Relaxed structures from a DFT study of these cases:
- rock-salt MgO with 8 Be for Mg in 16 formula units; one quasi-random cell, stress-free
- wurtzite MgO with 8 Be for Mg in 16 formula units; one quasi-random cell, stress-free
- wurtzite BeO; stress-free

They can include metastable forms, forms that only their symmetry keeps from distorting, and reference structures, such as a clean host or a free molecule. Many lattices were held, and may come from another functional. Learned potentials proposed many of the starting structures, and made any amorphous part.

A crystal, started in the rock salt structure (8 Be, 8 Mg and 16 O atoms), loosely relaxed in PBEsol with the lattice free:
32
Lattice="4.1804 4.2649 4.47 4.0867 4.0097 -4.1191 -4.0942 3.9234 -4.2134" pbc="T T T"
O 0.61 7.91 -6.427
Be 2.145 8.489 -5.792
Be 0.631 6.534 -5.741
O 0.055 6.103 -4.358
Mg -1.945 6.033 -4.244
O 1.945 8.159 -4.209
Mg 1.993 5.567 -4.084
O 4.023 5.579 -4.123
Be -3.556 3.961 -3.939
O 4.039 10.516 -3.941
Mg 3.812 8.323 -3.815
Be 0.568 8.578 -3.648
O -1.996 5.979 -2.234
Mg 0.023 6.213 -2.219
O 1.956 5.595 -2.056
Mg -0.126 1.95 -2.028
Mg 3.992 5.814 -2.045
O 2.117 10.116 -1.953
O -0.196 4.04 -1.802
O 3.927 7.898 -1.845
O 6.104 10.023 -1.756
Be 1.346 4.292 -1.484
Be 2.554 8.631 -1.498
Be 4.332 7.526 -0.26
O 2.123 8.174 -0.089
O 1.674 4.087 0.045
O 3.972 6.032 0.072
O 5.794 7.884 0.136
Mg 1.984 6.147 0.231
Be 6.687 6.824 0.859
O 4.088 4.238 1.925
Mg 2.064 4.041 2.173

A crystal, started in the rock salt structure (8 Be, 8 Mg and 16 O atoms), loosely relaxed in PBEsol with the lattice free:
32
Lattice="4.0844 4.0699 4.3843 4.0067 4.0344 -4.2686 -4.1049 4.0552 -4.3465" pbc="T T T"
O 0.576 7.961 -6.744
Be 2.098 8.494 -6.221
Be 0.723 6.69 -5.884
O -0.087 5.952 -4.69
O 1.838 7.807 -4.658
O 3.686 10.591 -4.322
Mg 2.043 5.699 -4.228
Be -3.56 3.989 -4.073
Mg 3.583 8.492 -4.079
Be 0.663 8.442 -3.893
O -2.049 6.048 -2.446
O 0.613 8.064 -2.397
O 1.865 2.722 -2.233
Mg -0.102 6.207 -2.179
O 3.62 7.847 -2.172
Mg 5.68 7.94 -2.19
O 1.923 5.748 -2.089
O 6.031 9.864 -2.063
O -0.283 4.19 -1.956
Mg 4.012 5.739 -2.019
Be 2.047 7.582 -1.817
Be 1.338 4.144 -1.653
Be 3.867 8.389 -0.522
Mg 2.011 2.094 -0.21
O 2.15 7.947 -0.242
O 5.42 7.925 -0.187
O 0.007 1.443 -0.084
O 1.502 4.072 0.001
O 3.985 5.606 0.039
Mg 2.074 5.963 0.184
Be 6.335 6.982 0.641
Mg 4.046 6.058 2.191

A crystal, started in the rock salt structure (8 Be, 8 Mg and 16 O atoms), loosely relaxed in PBEsol with the lattice free:
32
Lattice="3.7049 4.6167 4.7182 3.5727 4.371 -4.3351 -3.6132 4.2527 -4.4726" pbc="T T T"
Be 1.019 8.014 -6.977
O 1.566 6.585 -6.652
O -1.542 6.771 -6.436
Mg -1.629 5.907 -4.672
Mg 1.713 6.524 -4.583
Be 1.603 10.648 -4.612
O 1.96 4.574 -4.504
Be -0.009 8.446 -4.482
O 3.355 11.045 -4.179
O -2.328 4.144 -4.087
O -0.075 6.871 -4.053
O 1.523 8.98 -4.112
Be 0.919 3.91 -3.598
Be 3.247 10.675 -2.57
Mg 3.633 6.332 -2.474
Be 1.759 8.542 -2.428
O 3.335 9.148 -2.279
O 0.537 4.492 -2.136
Mg 0.046 6.49 -2.129
O 1.926 7.01 -1.948
Mg 5.324 8.894 -1.937
O 3.569 4.519 -1.692
O 5.305 6.841 -1.687
O 0.259 8.935 -1.745
Be 2.03 4.085 -1.512
Be -0.037 8.492 -0.198
O 0.088 2.473 -0.076
Mg 0.025 4.475 -0.001
Mg 2.084 6.842 0.096
O 2.043 4.758 0.191
O 4.006 7.178 0.63
Mg 3.804 6.715 2.562

A crystal, started in the rock salt structure (8 Be, 8 Mg and 16 O atoms), relaxed in PBEsol with the lattice free:
32
Lattice="3.9722 4.1891 4.4762 3.9162 4.1445 -4.3746 -3.9923 4.1643 -4.4313" pbc="T T T"
O 0.602 8.263 -6.731
Be 0.628 6.832 -6.155
O -0.145 6.112 -5.001
Mg 1.921 5.795 -4.356
O -1.733 4.079 -4.233
O 3.561 10.939 -4.201
O 1.839 7.75 -4.117
Mg 3.437 8.794 -4.113
Be -3.465 4.158 -4.016
Be 0.558 8.561 -3.84
Be -1.746 4.651 -2.646
Be 1.935 7.572 -2.483
Mg 5.509 8.232 -2.263
O 0.393 8.269 -2.291
O 1.675 2.934 -2.232
O 1.828 5.94 -2.052
O 3.449 8.045 -2.12
O 5.868 10.176 -2.134
Mg 3.982 5.93 -1.911
O -0.414 4.482 -1.785
Mg -0.225 6.482 -1.825
Be 1.195 4.356 -1.626
Be 3.647 8.66 -0.572
Mg 1.938 2.323 -0.206
O 5.236 8.163 -0.219
O 0.004 1.443 -0.054
O 1.441 4.301 0.036
O 3.999 5.721 0.118
Mg 2.088 6.214 0.201
Be 6.033 7.23 0.725
O 1.986 2.173 1.824
Mg 3.931 6.102 2.354

A crystal, started in the rock salt structure (8 Be, 8 Mg and 16 O atoms), relaxed in r2SCAN+rVV10 with the lattice free:
32
Lattice="3.9651 4.1707 4.447 3.9088 4.1257 -4.3452 -3.9689 4.1301 -4.4019" pbc="T T T"
O 0.597 8.211 -6.685
Be 0.621 6.792 -6.108
O -0.127 6.08 -4.942
Mg 1.919 5.776 -4.326
O -1.725 4.055 -4.21
O 3.587 10.857 -4.187
O 1.843 7.731 -4.088
Mg 3.454 8.734 -4.088
Be -3.449 4.136 -3.992
Be 0.564 8.53 -3.814
Be -1.735 4.607 -2.617
Be 1.94 7.549 -2.466
O 0.382 8.223 -2.276
O 1.694 2.892 -2.22
Mg 5.524 8.187 -2.241
O 3.459 8.007 -2.107
O 5.853 10.127 -2.116
O 1.829 5.908 -2.049
Mg 3.971 5.911 -1.901
O -0.392 4.42 -1.784
Mg -0.2 6.423 -1.835
Be 1.216 4.308 -1.619
Be 3.658 8.612 -0.559
Mg 1.933 2.293 -0.198
O 5.251 8.124 -0.208
O 0 1.451 -0.05
O 1.455 4.263 0.036
O 3.973 5.708 0.114
Mg 2.068 6.177 0.197
Be 6.045 7.189 0.718
O 1.983 2.153 1.827
Mg 3.915 6.098 2.333

A crystal, started in the rock salt structure (8 Be, 8 Mg and 16 O atoms), relaxed in LDA with the lattice free:
32
Lattice="3.9415 4.1364 4.3988 3.8896 4.1 -4.3093 -3.9459 4.1049 -4.3618" pbc="T T T"
O 0.594 8.161 -6.627
Be 0.618 6.749 -6.046
O -0.121 6.036 -4.881
Mg 1.913 5.735 -4.286
O -1.721 4.034 -4.178
O 3.578 10.786 -4.163
O 1.829 7.68 -4.062
Mg 3.439 8.671 -4.057
Be -3.431 4.104 -3.964
Be 0.549 8.471 -3.79
Be -1.733 4.575 -2.596
Be 1.923 7.504 -2.446
O 0.38 8.172 -2.255
O 1.7 2.87 -2.198
Mg 5.504 8.13 -2.23
O 3.439 7.952 -2.095
O 5.819 10.059 -2.103
O 1.817 5.868 -2.036
Mg 3.947 5.878 -1.898
O -0.384 4.376 -1.777
Mg -0.193 6.372 -1.837
Be 1.221 4.283 -1.608
Be 3.642 8.544 -0.558
Mg 1.921 2.266 -0.204
O 5.218 8.059 -0.217
O 0 1.447 -0.046
O 1.453 4.232 0.031
O 3.948 5.683 0.111
Mg 2.047 6.139 0.187
Be 6.018 7.125 0.697
O 1.971 2.128 1.808
Mg 3.889 6.077 2.296

A crystal, started in the rock salt structure (8 Be, 8 Mg and 16 O atoms), loosely relaxed in PBEsol with the lattice free:
32
Lattice="4.3589 4.3263 4.3659 4.2669 4.0033 -3.9487 -4.2705 3.9147 -4.041" pbc="T T T"
O -1.148 6.411 -5.923
Be 2.069 8.709 -5.11
O 0.399 8.324 -4.934
Mg -2.116 5.614 -4.186
O 0.035 5.181 -3.987
Mg 2.107 5.364 -3.898
O 2.2 8.985 -3.296
Be 2.87 10.567 -3.179
O 2.25 6.273 -2.171
Mg -0.052 5.974 -2.126
Mg 4.288 5.976 -2.115
Be 2.529 7.908 -1.97
Mg -0.627 2.233 -1.941
O 4.268 8.065 -1.821
O 6.081 10.009 -1.627
O -0.776 4.063 -1.459
Be 4.531 9.832 -1.227
Be 3.244 3.787 -1.005
Be 0.399 8.14 -0.582
O 1.976 8.193 -0.529
O -0.101 1.408 -0.176
O 2.042 4.148 -0.064
O 0.059 6.484 -0.083
Mg 2.095 6.318 0.122
Be 4.694 7.877 0.069
Mg 0.061 4.47 0.184
O 6.277 7.778 0.154
O 4.056 6.507 0.514
Be 4.804 5.029 0.633
O 2.042 2.029 1.819
O 4.152 4.231 1.898
Mg 2.17 3.999 2.035

A crystal, started in the rock salt structure (8 Be, 8 Mg and 16 O atoms), loosely relaxed in PBEsol with the lattice free:
32
Lattice="3.9957 4.2063 4.4534 3.8841 4.2274 -4.3627 -4.0563 4.2877 -4.4745" pbc="T T T"
Be 0.467 6.917 -6.729
O 0.709 8.512 -6.408
O -0.254 6.211 -5.455
Be 0.777 8.779 -4.87
Mg 1.799 5.994 -4.601
O -1.662 4.224 -4.233
O 1.73 7.9 -4.071
Mg 3.449 8.915 -4.078
O 4.04 11.043 -3.986
Be -1.709 4.799 -2.685
O -1.932 6.513 -2.736
Be 1.886 7.635 -2.517
Mg 3.919 5.974 -2.414
O 1.437 2.986 -2.334
Mg 5.484 8.324 -2.349
O 3.458 8.035 -2.237
O 1.852 5.958 -2.144
O 0.616 8.296 -1.814
Be 1.151 4.439 -1.691
O -0.46 4.678 -1.702
Mg -0.242 6.592 -1.693
Be 3.596 8.825 -0.779
Mg 2.032 2.417 -0.313
O 5.156 8.353 -0.331
Be 0.689 8.438 -0.196
O 0.05 1.452 -0.034
O 1.535 4.329 -0.046
O 4.266 5.871 0.125
Mg 2.206 6.264 0.096
Be 5.134 7.162 0.599
O 2.105 6.032 2.12
Mg 4.034 5.831 2.337

A crystal, started in the rock salt structure (8 Be, 8 Mg and 16 O atoms), loosely relaxed in PBEsol with the lattice free:
32
Lattice="4.117 3.8375 4.4365 4.0332 4.0237 -4.539 -4.2162 4.1232 -4.6219" pbc="T T T"
O -0.057 7.574 -6.571
Be 1.504 7.369 -6.308
Be -0.264 5.031 -5.11
O 2.161 8.013 -5.02
Be 1.525 9.549 -4.957
O -1.722 4.245 -4.751
O 1.218 4.506 -4.778
Mg 2.21 6.143 -4.294
O -0.268 6.421 -4.262
O 4.128 5.45 -4.212
Be 1.312 3.797 -3.431
Be 3.467 10.26 -3.151
O 3.646 8.718 -2.422
O -1.77 2.127 -2.319
O 0.373 4.08 -2.263
Mg 0.104 6.162 -2.282
O 2.263 6.265 -2.287
Mg 5.695 8.122 -2.253
Mg 4.01 5.411 -2.189
O 0.584 8.136 -2.08
Be 2.237 7.851 -1.996
O 5.955 6.081 -1.929
Be 0.523 7.999 -0.507
Be 3.556 3.713 -0.296
Mg 0.089 4.261 -0.32
O 4.093 5.268 -0.126
O 0.262 6.358 -0.115
Mg 2.259 6.059 0.049
O 1.94 3.89 0.239
Mg 2.007 1.92 0.625
O 6.137 6.254 1.035
Mg 4.327 5.785 1.944

A crystal, started in the rock salt structure (8 Be, 8 Mg and 16 O atoms), loosely relaxed in PBEsol with the lattice free:
32
Lattice="4.3373 4.3404 4.2903 4.2388 4.1832 -4.0332 -4.1516 3.9976 -4.1323" pbc="T T T"
Be 1.595 7.68 -6.29
O 0.602 8.394 -5.35
Be 0.442 4.825 -4.561
Be 1.47 9.57 -4.47
O 1.927 4.447 -4.034
O -0.071 6.168 -3.932
Mg 2.345 6.383 -3.944
Mg -2.118 5.908 -3.762
O 4.329 6.51 -3.843
O -2.467 3.95 -3.744
O 2.436 8.862 -3.362
Be 1.714 3.84 -2.63
Be 3.509 9.953 -2.576
Be 1.724 8.092 -2.201
Mg 0.068 2.184 -2.001
O -1.922 2.16 -1.937
O 2.547 2.708 -1.872
O 0.394 4.181 -1.9
Mg 0.003 6.088 -1.908
O 2.198 6.644 -1.899
Mg 4.251 6.68 -1.799
O 4.452 8.781 -1.763
O 6.356 6.431 -1.642
O 0.303 8.391 -1.585
Be 3.536 3.533 -0.637
Be 0.543 7.855 -0.116
Mg 0.415 4.257 0.059
O 0.234 6.328 0.19
Mg 2.467 6.271 0.212
O 4.444 6.516 0.243
O 2.408 4.238 0.305
Mg 2.377 4.312 2.318

A crystal, started in the rock salt structure (8 Be, 8 Mg and 16 O atoms), loosely relaxed in PBEsol with the lattice free:
32
Lattice="4.0823 4.1557 4.4763 3.9617 4.0436 -4.2397 -4.074 4.0356 -4.3606" pbc="T T T"
O 0.523 7.957 -6.732
Be 0.698 6.679 -5.847
O 1.901 7.873 -4.735
O -0.039 6.041 -4.488
O 3.71 10.649 -4.272
Mg 2.078 5.755 -4.174
Be -3.491 3.982 -4.093
Be -0.168 4.352 -4.046
Mg 3.525 8.608 -3.999
Be 0.721 8.452 -3.899
O -0.318 4.178 -2.381
O 0.75 8.139 -2.374
O 3.542 7.772 -2.284
O 1.875 2.656 -2.208
Mg -0.05 6.323 -2.19
O 1.893 5.619 -2.107
Be -1.921 4.492 -2.022
Mg 3.916 5.767 -1.969
Mg 5.448 8.002 -1.955
O 5.944 9.898 -1.98
Be 1.349 4.134 -1.712
Be 2.155 7.902 -1.683
O 0.045 1.408 -0.158
Mg 1.988 2.181 -0.161
O 1.402 4.101 -0.075
O 2.223 8.039 -0.113
O 5.418 8.029 0.026
O 3.952 5.612 0.091
Mg 2.039 5.971 0.193
Be 6.371 7.078 0.783
O 2.027 2.073 1.965
Mg 4.043 6.031 2.237

A crystal, started in the rock salt structure (8 Be, 8 Mg and 16 O atoms), loosely relaxed in PBEsol with the lattice free:
32
Lattice="4.1456 4.2325 4.3515 4.11 4.3812 -4.4655 -3.9052 4.142 -4.5005" pbc="T T T"
O -0.334 7.46 -6.966
Be 1.343 7.805 -6.889
Be 2.079 10.132 -5.463
O 1.495 8.564 -5.396
O 3.684 10.499 -5.038
Mg 2.266 6.6 -4.757
O 2.503 4.579 -4.644
O 0.126 6.34 -4.622
Be 0.142 8.075 -4.513
Mg -2.117 5.694 -4.331
Be 3.924 11.919 -4.267
O -2.754 3.857 -4.04
Be 1.21 3.984 -4.047
O 0.307 8.348 -2.905
O 4.571 9.003 -2.606
O 0.962 4.24 -2.481
Mg 0.199 6.221 -2.525
Mg 4.198 7.117 -2.46
O -1.648 2.221 -2.388
Mg 0.312 2.285 -2.226
O 2.278 6.863 -2.211
Be 1.704 8.317 -2.248
Be 2.419 4.174 -1.867
O 2.232 9.719 -1.904
Be 3.785 10.165 -1.913
O 2.54 4.584 -0.375
O 4.658 6.93 -0.242
O 0.085 2.603 -0.107
Mg 0.473 4.498 -0.096
Mg 2.64 6.596 -0.12
O 1.998 2.219 1.979
Mg 2.35 4.391 2.157

A crystal, started in the rock salt structure (8 Be, 8 Mg and 16 O atoms), relaxed in r2SCAN+rVV10 with the lattice free:
32
Lattice="4.4187 4.1439 4.4212 4.3149 3.8937 -4.0673 -4.2631 3.7379 -4.1751" pbc="T T T"
O -1.229 6.41 -6.186
Be 2.22 8.175 -5.629
Be 0.353 6.188 -5.541
O 0.772 7.725 -5.111
Mg -1.946 5.529 -4.355
O 4.093 5.194 -4.254
O 0.07 5.167 -4.201
Mg 2.097 5.133 -4.072
Mg 4.256 8.079 -3.837
Be 2.929 10.189 -3.374
O 2.325 8.589 -3.25
O -2.202 5.542 -2.425
Mg 4.336 5.479 -2.224
Mg 0.003 5.643 -2.209
Mg -0.582 1.971 -2.072
O 2.216 5.341 -2.092
O 4.279 7.475 -1.914
Be 2.774 7.914 -1.913
O 6.161 9.708 -1.8
O -0.627 3.81 -1.553
Be 2.35 3.95 -1.442
Be 0.435 7.762 -0.665
O 2.035 7.872 -0.598
Be 4.7 7.497 -0.199
O 0.077 6.199 -0.127
O 1.882 3.875 0.012
O 6.273 7.415 -0.039
Mg 2.097 6.016 0.157
O 4.095 6.136 0.4
Be 4.951 4.699 0.562
O 4.189 4.009 1.904
Mg 2.109 3.773 2.025

A crystal, started in the rock salt structure (8 Be, 8 Mg and 16 O atoms), relaxed in LDA with the lattice free:
32
Lattice="4.3894 4.1102 4.3858 4.2877 3.8626 -4.0367 -4.2371 3.7106 -4.1423" pbc="T T T"
O -1.223 6.347 -6.143
Be 2.206 8.111 -5.551
Be 0.34 6.128 -5.504
O 0.753 7.651 -5.067
Mg -1.949 5.483 -4.315
O 0.063 5.113 -4.174
O 4.077 5.16 -4.217
Mg 2.089 5.108 -4.045
Mg 4.239 8.012 -3.807
Be 2.908 10.103 -3.354
O 2.305 8.519 -3.251
O -2.189 5.499 -2.39
Mg 4.309 5.438 -2.19
Mg 0.002 5.599 -2.194
Mg -0.569 1.956 -2.063
O 2.202 5.309 -2.075
O 4.252 7.428 -1.899
Be 2.749 7.849 -1.911
O 6.122 9.633 -1.787
O -0.614 3.781 -1.544
Be 2.338 3.915 -1.438
Be 0.425 7.701 -0.657
O 2.015 7.808 -0.598
Be 4.661 7.465 -0.202
O 0.072 6.153 -0.128
O 1.879 3.841 0.013
O 6.232 7.363 -0.036
Mg 2.084 5.968 0.151
O 4.072 6.086 0.382
Be 4.91 4.661 0.552
O 4.164 3.982 1.888
Mg 2.099 3.745 2.015

A crystal, started in the rock salt structure (8 Be, 8 Mg and 16 O atoms), loosely relaxed in PBEsol with the lattice free:
32
Lattice="4.0993 4.4711 4.2614 4.0814 4.5985 -4.3706 -3.8367 4.3365 -4.3886" pbc="T T T"
O -0.275 7.722 -6.569
Be 1.419 8.112 -6.546
O 1.762 8.752 -5.088
O 3.818 11.219 -4.821
Mg 2.277 6.67 -4.599
Mg 3.771 9.269 -4.596
O 4.152 7.271 -4.393
O 0.211 5.975 -4.334
Be 0.445 9.033 -4.338
Mg -2.049 5.943 -4.066
Be 0.913 4.535 -3.876
Be 3.989 12.565 -3.943
O -2.686 4.128 -3.697
O 0.365 8.798 -2.804
O 4.42 9.475 -2.708
Mg 0.283 6.681 -2.385
Mg 4.178 7.581 -2.353
O 0.927 4.49 -2.183
Mg 0.363 2.497 -2.122
O 2.26 7.337 -2.083
Be 1.726 8.806 -2.131
O 2.197 10.214 -1.751
Be 3.754 10.57 -1.816
Be 2.411 4.347 -1.643
Be 6.183 7.466 -0.797
O 2.804 5.066 -0.358
O 6.551 9.081 -0.223
Mg 2.526 7.032 -0.085
O 4.591 7.478 -0.145
Mg 2.269 4.746 1.687
O 2.05 2.678 1.976
O 2.483 6.723 1.969

A crystal, started in the rock salt structure (8 Be, 8 Mg and 16 O atoms), loosely relaxed in PBEsol with the lattice free:
32
Lattice="4.2441 4.3745 4.1971 4.1519 4.1549 -3.8848 -4.2536 4.1645 -3.9772" pbc="T T T"
O -1.188 6.587 -5.777
Be 1.859 9.125 -5.202
O 0.013 5.368 -3.865
Mg 2.046 5.629 -3.76
Be -0.82 4.037 -3.537
O 2.04 9.366 -3.422
Be 2.868 10.874 -3.206
Mg -0.124 6.369 -2.199
O 2.034 6.661 -2.089
O 4.012 8.452 -1.965
Mg -0.644 2.195 -1.915
O -1.015 4.161 -1.883
Mg 4.103 6.45 -1.87
Be 2.348 8.276 -1.918
O 5.872 10.232 -1.649
Be 4.316 9.934 -1.282
Be 3.176 3.833 -1.141
O 4.493 4.624 -1.045
Be 0.099 8.151 -0.503
O 1.833 8.518 -0.285
Mg 1.855 1.968 -0.171
O 1.99 4.219 -0.188
O 0.054 6.423 -0.24
O -0.118 2.224 -0.073
Mg -0.079 4.318 -0.09
Mg 1.947 6.32 0.033
O 6.958 8.218 0.186
O 3.896 6.77 0.365
Be 4.679 5.188 0.503
O 2.017 2.195 1.83
O 4.11 4.417 1.847
Mg 2.064 4.136 2.028

A crystal, started in the rock salt structure (8 Be, 8 Mg and 16 O atoms), relaxed in PBEsol with the lattice free:
32
Lattice="4.4432 4.1595 4.4391 4.3395 3.9046 -4.0808 -4.2854 3.7469 -4.1885" pbc="T T T"
O -1.247 6.448 -6.173
Be 2.209 8.23 -5.574
Be 0.331 6.223 -5.523
O 0.749 7.763 -5.078
Mg -1.981 5.56 -4.328
O 0.046 5.191 -4.183
O 4.093 5.228 -4.233
Mg 2.09 5.169 -4.049
Mg 4.266 8.129 -3.807
Be 2.925 10.242 -3.347
O 2.313 8.646 -3.233
O -2.24 5.578 -2.388
Mg 4.338 5.515 -2.19
Mg -0.016 5.68 -2.179
O 2.206 5.383 -2.062
Mg -0.608 2.009 -2.043
O 4.275 7.524 -1.879
Be 2.761 7.961 -1.888
O 6.17 9.764 -1.766
O -0.653 3.849 -1.512
Be 2.349 3.984 -1.41
Be 0.409 7.81 -0.632
O 2.016 7.92 -0.566
Be 4.698 7.558 -0.167
O 0.052 6.248 -0.09
O 6.281 7.461 0.001
O 1.874 3.907 0.05
Mg 2.088 6.063 0.195
O 4.096 6.182 0.439
Be 4.95 4.744 0.605
O 4.193 4.049 1.946
Mg 2.104 3.809 2.075

A crystal, started in the wurtzite structure (8 Be, 8 Mg and 16 O atoms), loosely relaxed in PBEsol with the lattice free:
32
Lattice="6.0777 -0.0117 0.0016 -0.0089 5.2103 4.7123 0.0112 -5.1283 4.6226" pbc="T T T"
O 1.304 -0.916 1.589
O 4.757 -0.859 1.62
O 2.955 1.713 1.749
Mg 3.04 -1.689 2.003
Be 6.068 -1.659 2.202
Mg 4.56 0.939 2.307
Mg 1.404 0.865 2.47
O 0.144 -1.505 3.857
O 2.893 -1.516 4.023
O -0.003 3.454 4.109
O 4.56 1.168 4.242
Mg 2.992 -3.482 4.434
Mg 0.061 -3.391 4.461
O 1.503 0.961 4.462
O 3.033 3.425 4.456
Be 1.489 -0.848 4.643
Mg 4.599 -0.736 4.646
Be 1.377 4.291 4.694
Be 4.675 4.322 4.684
Be 3.128 1.785 4.829
Be 5.922 1.937 4.793
O 1.358 -1.012 6.266
O 6.053 -3.163 6.401
O 3.214 1.586 6.482
O 5.872 1.921 6.469
O 4.74 -0.733 6.569
Mg 1.41 0.854 6.66
Be 0.007 -1.639 6.977
Be 4.602 0.862 7.015
Mg 3.03 -1.618 7.089
O 1.482 0.626 8.649
O 4.587 0.723 8.677

A crystal, started in the wurtzite structure (8 Be, 8 Mg and 16 O atoms), loosely relaxed in PBEsol with the lattice free:
32
Lattice="6.1744 -0.1045 0.0246 -0.0763 5.2301 4.602 0.1048 -5.2316 4.6058" pbc="T T T"
Mg 3.193 -1.91 1.952
Be 6.169 -1.946 2.068
Mg 4.702 0.681 2.149
Mg 1.413 0.715 2.458
O 3.117 1.589 2.586
O 1.438 -1.268 2.677
O 4.875 -1.153 2.663
O 6.074 1.913 2.742
Be 3.132 1.635 4.221
Be 4.573 4.281 4.238
Mg 0.087 -3.485 4.339
Be 1.632 -1.044 4.345
Be 5.757 1.988 4.288
Be 1.08 4.41 4.334
Mg 3.107 -3.71 4.472
O 1.767 0.67 4.546
Mg 4.715 -0.942 4.616
O 3.215 3.324 4.555
O 4.732 -4.7 4.843
O 2.972 -1.791 4.927
O 4.623 1.011 4.851
O 6.029 3.413 4.934
O 1.496 -4.658 5.015
O 0.251 -1.673 5.09
Mg 1.458 0.798 6.445
Be 4.647 0.862 6.608
Be 0.075 -1.656 6.711
Mg 3.056 -1.733 6.969
O 6.012 1.679 7.012
O 4.842 -0.822 7.098
O 3.205 1.441 7.097
O 1.332 -0.905 7.385

A crystal, started in the wurtzite structure (8 Be, 8 Mg and 16 O atoms), loosely relaxed in PBEsol with the lattice free:
32
Lattice="6.0656 -0.006 0.001 -0.0046 5.1851 4.6725 0.0056 -5.1845 4.6723" pbc="T T T"
Mg 3.096 -1.791 1.944
Be 6.043 -1.807 2.032
Mg 4.656 0.808 2.127
Mg 1.443 0.774 2.399
O 4.75 -1.025 2.634
O 1.378 -1.173 2.737
O 3.095 1.669 2.69
O 6.021 2.013 2.724
Be 3.121 1.795 4.286
Be 4.675 4.338 4.281
Mg 3.019 -3.569 4.433
Mg 0.064 -3.467 4.39
Be 1.503 -0.97 4.384
Be 6.001 1.919 4.354
Be 1.399 4.295 4.395
Mg 4.613 -0.799 4.575
O 1.487 0.871 4.598
O 3.08 3.447 4.627
O 4.608 -4.555 4.893
O 4.576 1.127 4.921
O 2.891 -1.643 4.965
O 0.013 3.464 4.968
O 1.502 -4.599 5.054
O 0.204 -1.645 5.161
Mg 1.437 0.824 6.537
Be 4.596 0.959 6.663
Be 0.056 -1.624 6.819
Mg 3.025 -1.635 6.99
O 3.153 1.525 7.147
O 5.925 1.797 7.119
O 4.756 -0.706 7.227
O 1.321 -0.865 7.465
